Computed values

Compound  System  Method  Remark  Result
the aqueous cleavage of the Si-N bond of Si(OSiH3)(NH2)2-NHSiH3 (a cluster model of silicon oxynitride) by F⁻ with NH4⁺  3 further explicit waters, etchant at 1 mol/L, its parts already together, associative path  ωB97M-V/C-PCM//B3LYP-D4  this method missed its lab check  Gibbs energy of the reactant complex relative to the separated reactants (25 °C) 26.5 kJ/mol; Gibbs energy of the first transition state relative to the separated reactants (Si-F forms, 25 °C) 54.0 kJ/mol; Gibbs energy of the first intermediate relative to the separated reactants (adduct, 25 °C) 27.8 kJ/mol; Gibbs energy of the second transition state relative to the separated reactants (H transfer, 25 °C) 51.7 kJ/mol; Gibbs energy of the second intermediate relative to the separated reactants (adduct, 25 °C) 29.2 kJ/mol; Gibbs energy of the third transition state relative to the separated reactants (Si-N breaks, 25 °C) 37.1 kJ/mol
SiH₃-SiH₃ + HF reaction in water (Si–Si cleavage, cluster model of Si)  4 extra explicit H2O, [etchant] = 1 M, associative pathway  ωB97M-V/SMD//B3LYP-D4  this method missed its lab check  Gibbs energy of the reactant complex relative to the separated reactants (25 °C) 29.0 kJ/mol; Gibbs energy of the first transition state relative to the separated reactants (Si-F forms and 2 H transfers, 25 °C) 84.6 kJ/mol; Gibbs energy of the intermediate relative to the separated reactants (adduct, 25 °C) 78.1 kJ/mol; Gibbs energy of the product complex relative to the separated reactants (25 °C) -61.7 kJ/mol
cleavage of the Ge–H bond in the GeH(SiH₃)₂–H cluster model of SiGe by NH₂O⁻ in aqueous solution  3 extra explicit H2O, [etchant] = 1 M, direct route, no adduct  PBE0-D3(BJ)/SMD//B3LYP-D4  this method missed its lab check  Gibbs energy of the reactant complex relative to the separated reactants (25 °C) 28.2 kJ/mol; Gibbs energy of the transition state relative to the separated reactants (Ge-O forms, Ge-H breaks and 2 H transfers, 25 °C) 124.1 kJ/mol; Gibbs energy of the product complex relative to the separated reactants (25 °C) 38.8 kJ/mol
aqueous-phase scission of the silicon–nitrogen bond in SiF₃-NHSi(CH₃)₃ (a molecular model for SiCN) by the F⁻ ion  3 extra explicit H2O, [etchant] = 1 M, associative pathway  ωB97M-V/C-PCM//B3LYP-D4  this method missed its lab check  Gibbs energy of the reactant complex relative to the separated reactants (25 °C) 32.7 kJ/mol; Gibbs energy of the first transition state relative to the separated reactants (Si-F forms, 25 °C) 30.7 kJ/mol; Gibbs energy of the first intermediate relative to the separated reactants (adduct, 25 °C) -20.2 kJ/mol; Gibbs energy of the second transition state relative to the separated reactants (Si-O forms, 25 °C) 16.9 kJ/mol; Gibbs energy of the second intermediate relative to the separated reactants (adduct, 25 °C) 15.1 kJ/mol; Gibbs energy of the third transition state relative to the separated reactants (2 H transfers, 25 °C) 26.0 kJ/mol
Hf-O bond breaking by aqueous HF/H₃O⁺ etchant in the Hf(OSiH₃)₂(OH)-OSiH₃ cluster model of Hf silicate  explicit solvation by 3 extra waters, 1 molar etchant in preassociated form, bond from metal to entering group formed first  r²SCAN-D4/SMD//B3LYP-D4  this method missed its lab check; includes the metal's uptake of water; the metal may hold too few waters; forms with a further bridge, which can be much lower, were left out  Gibbs energy of the reactant complex relative to the separated reactants (25 °C) -63.9 kJ/mol; Gibbs energy of the first transition state relative to the separated reactants (Hf-F forms and H transfer, 25 °C) -32.9 kJ/mol; Gibbs energy of the first intermediate relative to the separated reactants (with the bond whole and a new group other than water on the metal, 25 °C) -75.5 kJ/mol; Gibbs energy of the second intermediate relative to the separated reactants (with the bond whole and a new group other than water on the metal, 25 °C) -80.4 kJ/mol; Gibbs energy of the third transition state relative to the separated reactants (Hf-O breaks, 25 °C) -53.9 kJ/mol; Gibbs energy of the product complex relative to the separated reactants (25 °C) -80.6 kJ/mol
reaction of SiH₂(OH)-SiH₃ with H₂O₂/HCl in water (Si-Si bond oxidation, silicon cluster model)  +3 explicit H2O, [preassociated etchant] = 1 M, stepwise oxidation  DLPNO-CCSD(T)/CBS//B3LYP-D4 plus ωB97M-V/SMD solvation  this method missed its lab check  Gibbs energy of the reactant complex relative to the separated reactants (25 °C) 19.7 kJ/mol; Gibbs energy of the first transition state relative to the separated reactants (Si-O forms and H transfer, 25 °C) 40.2 kJ/mol; Gibbs energy of the first intermediate relative to the separated reactants (adduct, 25 °C) 40.4 kJ/mol; Gibbs energy of the second intermediate relative to the separated reactants (adduct, 25 °C) 47.6 kJ/mol; Gibbs energy of the third transition state relative to the separated reactants (2 Si-O bonds form, Si-Si breaks, O-O breaks and H transfer, 25 °C) 89.7 kJ/mol; Gibbs energy of the product complex relative to the separated reactants (25 °C) -539.6 kJ/mol
the aqueous cleavage of the Si-O bond of Si(OSiH3)F2-OSiH3 (a cluster model of SiO2) by OH⁻  6 further explicit waters, etchant at 1 mol/L, associative path  r²SCAN-D4/SMD//B3LYP-D4  this method missed its lab check  Gibbs energy of the reactant complex relative to the separated reactants (25 °C) 29.5 kJ/mol; Gibbs energy of the first transition state relative to the separated reactants (Si-O forms and H transfer, 25 °C) 37.7 kJ/mol; Gibbs energy of the first intermediate relative to the separated reactants (adduct, 25 °C) -49.0 kJ/mol; Gibbs energy of the second transition state relative to the separated reactants (Si-O forms, 25 °C) -7.3 kJ/mol; Gibbs energy of the second intermediate relative to the separated reactants (adduct, 25 °C) -14.5 kJ/mol; Gibbs energy of the third transition state relative to the separated reactants (2 H transfers, 25 °C) 4.7 kJ/mol
the aqueous cleavage of the Ge-Ge bond of GeH3-GeH3 (a cluster model of germanium) by NH2O⁻  3 further explicit waters, etchant at 1 mol/L, direct path with no adduct  ωB97M-V/C-PCM//B3LYP-D4  this method missed its lab check  Gibbs energy of the reactant complex relative to the separated reactants (25 °C) 36.8 kJ/mol; Gibbs energy of the intermediate relative to the separated reactants (with the bond broken and a new group on the center, 25 °C) 69.0 kJ/mol; Gibbs energy of the second transition state relative to the separated reactants (Ge-O forms and H transfer, 25 °C) 99.1 kJ/mol; Gibbs energy of the product complex relative to the separated reactants (25 °C) 33.6 kJ/mol
the aqueous cleavage of the Ge-Si bond of GeH2(SiH3)-SiH3 (a cluster model of SiGe) by HF2⁻  1 further explicit water, etchant at 1 mol/L, direct path with no adduct  ωB97M-V/SMD//B3LYP-D4  this method missed its lab check; with so few waters the separated reactants lie too high, so the etchant seems too reactive  Gibbs energy of the reactant complex relative to the separated reactants (25 °C) 31.2 kJ/mol; Gibbs energy of the transition state relative to the separated reactants (Si-F forms, Ge-F forms, Ge-Si breaks and H transfer, 25 °C) 154.4 kJ/mol; Gibbs energy of the product complex relative to the separated reactants (25 °C) 19.1 kJ/mol
F⁻-mediated Si–Si scission of Si(OH)₃-Si(GeH₃)₃ (a cluster representing SiGe) in aqueous medium  3 extra explicit H2O, [etchant] = 1 M, associative pathway  ωB97M-V/SMD//B3LYP-D4  this method missed its lab check  Gibbs energy of the reactant complex relative to the separated reactants (25 °C) 14.7 kJ/mol; Gibbs energy of the first transition state relative to the separated reactants (Si-F forms, 25 °C) 40.4 kJ/mol; Gibbs energy of the first intermediate relative to the separated reactants (adduct, 25 °C) 21.2 kJ/mol; Gibbs energy of the second transition state relative to the separated reactants (Si-Si breaks, 25 °C) 32.9 kJ/mol; Gibbs energy of the second intermediate relative to the separated reactants (with the bond broken and a new group on the center, 25 °C) -3.7 kJ/mol; Gibbs energy of the third transition state relative to the separated reactants (H transfer, 25 °C) 13.7 kJ/mol
the aqueous cleavage of the Si-N bond of Si(NH2)2-NH in the ring Si(NH2)2NH(SiH2NH)3 (a cluster model of silicon nitride) by H3PO4  3 further explicit waters, etchant at 1 mol/L, associative path  ωB97M-V/SMD//B3LYP-D4  this method missed its lab check  Gibbs energy of the reactant complex relative to the separated reactants (25 °C) -13.1 kJ/mol; Gibbs energy of the first transition state relative to the separated reactants (Si-O forms, 25 °C) 18.9 kJ/mol; Gibbs energy of the first intermediate relative to the separated reactants (adduct, 25 °C) -28.3 kJ/mol; Gibbs energy of the second transition state relative to the separated reactants (H transfer, 25 °C) -27.7 kJ/mol; Gibbs energy of the second intermediate relative to the separated reactants (adduct, 25 °C) -38.0 kJ/mol; Gibbs energy of the third transition state relative to the separated reactants (Si-N breaks, 25 °C) -20.1 kJ/mol
the aqueous cleavage of the Si-N bond of Si(NH2)2F-N(SiH3)2 (a cluster model of silicon nitride) by HO2⁻ (keeping its O-O bond)  3 further explicit waters, etchant at 1 mol/L, associative path  r²SCAN-D4/SMD//B3LYP-D4  this method missed its lab check  Gibbs energy of the reactant complex relative to the separated reactants (25 °C) 11.6 kJ/mol; Gibbs energy of the first transition state relative to the separated reactants (Si-O forms and H transfer, 25 °C) 34.3 kJ/mol; Gibbs energy of the first intermediate relative to the separated reactants (adduct, 25 °C) -14.7 kJ/mol; Gibbs energy of the second transition state relative to the separated reactants (H transfer, 25 °C) -10.9 kJ/mol; Gibbs energy of the second intermediate relative to the separated reactants (adduct, 25 °C) -13.6 kJ/mol; Gibbs energy of the third transition state relative to the separated reactants (Si-O forms and 2 H transfers, 25 °C) 19.8 kJ/mol